First-principles data

With DD-r2SCAN, we obtain for the (Zn(In) + v(In)) complex in c-In2O3 (In sites with 6 O ligands, mean bond length 2.18 Å, and 6 O ligands, mean bond length 2.19 Å, net spin moment 4 μB when the charge is +2 and 3 μB when it is +1) (remark: the same atoms are lower as another defect; the spin is unsure; from an extrapolated curve; such barriers missed their lab check, and real ones can be far lower) an E_b,n (classical, CC diagram, q = +2 before capture) of 0.38 eV.
Calculations on Ta on Mo's site in free-standing monolayer MoS2 (2H) under 2% biaxial compression with r2SCAN+rVV10 (remark: such values missed their lab check) yield a (0/−) level relative to the valence band maximum of 0.51 eV, a (0/−) level's depth below the conduction band minimum of 1.52 eV and an ε(0/-1) vs. vacuum of -5.59 eV.
Calculations on the reaction Rh(cod)(Cp)* + O* → Rh(cyclo[CCHCHCHCH])(cod)* + OH* on Rh(111) precovered with 7.6 O per nm² (1.57 nm² cell, cod: 1,5-cyclooctadiene) with harmonic transition-state theory on r2SCAN+rVV10//rev-vdW-DF2 (remark: the same calculation in rev-vdW-DF2 missed its lab check on clean surfaces' barriers; the layer rearranges into a higher form than its reference, and a lower one may exist; the layer has a lower arrangement that the search missed; the search may have missed a lower arrangement of the layer; the slab's lower magnetic state isn't used; may be too fast, as any rise to the separated fragments isn't counted) yield a log₁₀(k_1/s⁻¹), forward step, per site with θ = 1 for each adsorbed reactant, T = 200 °C of 6.5, a log₁₀(k_1/s⁻¹), forward step, per site with θ = 1 for each adsorbed reactant, T = 300 °C of 7.7 and a log₁₀(k_1/s⁻¹), forward step, per site with θ = 1 for each adsorbed reactant, T = 400 °C of 8.5.
Calculations on a Cl atom (in Cl3Si; bonded to Si; one of 2 alike) of reacted SiHCl3 (split into Cl3Si (on Pd) and H (on Pd)) on adsorbate-free Pd(111) (coverage 0.95 × 10¹⁴ cm⁻²) with PBEsol ΔSCF on r2SCAN+rVV10 geometries (remark: its lab check passed, but had no case like this; other products may be lower) yield a BE(Cl 2p3/2) relative to the Fermi edge with single-line experimental calibration of 198.26 eV.
Calculations on cobalt diffusing along a symmetric Σ3 (111)[1-10] tilt boundary in FCC copper with DFT (r2SCAN) (remark: this method missed its lab check) yield a substitutional Co energy relative to the most stable Co site there of 0.00 eV and an energy of substitutional Co paired with an Cu-site vacancy, relative to the lowest-energy Co state there of 1.16 eV.
With hybrid DFT (HSE06), we obtain for a single Ga atom adsorbed on a suspended 2H-MoTe2 monolayer (remark: such values missed their lab check) a (+/0) level relative to the valence band maximum of 0.93 eV, a (+/0) level's depth below the conduction band minimum of 0.63 eV and an ε(+1/0) vs. vacuum of -4.28 eV.
Calculations on potassium on the zinc site in magnesium zinc selenide MgZn$_3$Se$_4$ (space group P-43m) (chemically ordered alloy) with hybrid DFT (HSE06) (remark: this charge state isn't settled) yield a nearest-neighbour K–Se distance, charge state +3 of 2.96 Å, a K dopant offset from the lattice site at q = +3 of 1.46 Å, a nearest-neighbour K–Se distance, charge state +1 of 2.92 Å, a K dopant offset from the lattice site at q = +1 of 1.79 Å, a nearest-neighbour K–Se distance, charge state 0 of 2.93 Å and a K dopant offset from the lattice site at q = 0 of 0.45 Å.
With LAK ΔSCF on r2SCAN geometries, we obtain for an O atom (neighbours Zn at 1.92 Å (which has 4 O), Zn at 2.04 Å (4 O), Ga at 2.08 Å (4 O), In at 2.12 Å (5 O); 2.49 Å from the defect) at an O vacancy (charge 0; the missing O was bonded to 2 Ga and 2 Zn; nearest metals Ga at 1.5 Å, Ga at 1.6 Å, Zn at 2.5 Å, Zn at 2.8 Å and Zn at 3.3 Å) in a-In–Ga–Zn–O with cation ratio In:Ga:Zn = 1:1:4 (remark: not checked against measurements; a learned potential made the glass; includes a lasting rearrangement of the glass) an E_B(O 1s) − ⟨E_B(O 1s, defect-free film)⟩ of -0.06 eV.
With r2SCAN ΔSCF, we obtain for an N atom (bonded to 4 Ti at 2.08 to 2.17 Å and 1 Al at 2.09 Å; bonded to the added Al; in the electrode's outer plane) at Al on Ti's site (0.3 Å outside the electrode's outer plane) in a stack of amorphous Ta2O5 sandwiched between TiN(001) electrodes with 5.2 additional O atoms/nm² (remark: atoms' shifts narrowly missed their lab check; one small model of the interface) a N 1s XPS peak position in binding energy (E_F = 0, calibrated to one measured peak) of 396.24 eV and a N 1s XPS chemical shift from the mean line of the electrode interior in the defect-free stack of -1.02 eV.
With LAK on r2SCAN geometries, we obtain for an O atom (bonded to 1 Ga and 2 Zn; 2.95 Å from the defect) at an O vacancy holding one H (charge +1; as H on metal; the missing O was bonded to 1 Ga and 3 Zn; nearest metals Ga at 1.8 Å, Zn at 2.1 Å, Zn at 2.6 Å, Zn at 2.8 Å and Ga at 3.2 Å) in Ga-Zn-O in the amorphous phase (Ga:Zn at. ratio 1:5) (remark: such values missed their lab check; a learned potential made the glass) a ¹⁷O C_Q of 4.60 MHz.
Calculations on Si2N2O (space group Cmc2_1) (sinoite, c < b < a, (001) plane sheared along [110], other stress components allowed to relax) with DFT (r2SCAN) yield a τ_true at shear strain γ = 21% of 15.3 GPa, a τ_true at shear strain γ = 24.5% of 17.6 GPa, a τ_true at shear strain γ = 26.2% of 18.4 GPa, a τ_true at shear strain γ = 28% of 19.2 GPa, a τ_true at shear strain γ = 28.9% of 18.6 GPa and a τ_true at shear strain γ = 31.5% of 18.5 GPa.
With DFT (r2SCAN), we obtain for a Ga atom (bonded to 4 O at 1.86 to 1.91 Å) in a-In–Ga–Zn–O with cation ratio In:Ga:Zn = 2:3:1 (defect-free, melt-quenched sample 8) (remark: such values missed their lab check; a learned potential made the glass) a ⁷¹Ga QCC (C_Q) of -11.2 MHz and a quadrupolar asymmetry parameter η_Q of 0.81.
Calculations on an O vacancy binding two H atoms in amorphous In-Ga-O (In:Ga = 1:2) (avg. over sites) with HISS (remark: a learned potential made the glass; not checked against measurements) yield a reaction energy of H2 gas with the vacancy to fill it, per H atom, charge +2 empty and 0 filled, Fermi level at the conduction band edge (CBM), negative if favorable of -0.35 eV.
Calculations on vacancy-assisted In migration in ZrN (space group Fm-3m) (on the N sublattice, in a pair with one N vacancy) with DFT (r2SCAN) (remark: not checked against measurements; activation energies built on it missed their lab check) yield an E_m (3D) of 3.18 eV and an E_saddle,max (solute hops) − E_min (solute–vacancy pair) of 2.27 eV.
Calculations on a single Mn adatom on Ta(110) with both in-plane lattice constants reduced by 1.5% with RPBE (remark: not checked against measurements) yield a hopping barrier along the easiest diffusion direction of 0.301 eV.
Calculations on a Si atom (in Cl2Si; bonded to 2 Cl, and to 2 N of the surface) of reacted SiCl4 (split into Cl2Si (on N) and 2 × Cl (on Si)) on bare β-Si3N4(10-10) (coverage 0.76 per nm²) with PBEsol ΔSCF on r2SCAN+rVV10 geometries (remark: not checked against measurements; other products may be lower) yield a ΔBE(Si 2p3/2) vs. gas-phase SiCl4 (reference Si bonded to 4 Cl) of -1.66 eV.